Calculated properties

When half-Heusler TiPdSn is calculated with phonons at Γ and the response to a field (r2SCAN), the relative permittivity εr (static, AMSET input) is 27.4 and the effective PO phonon energy ħω_PO is 30 meV.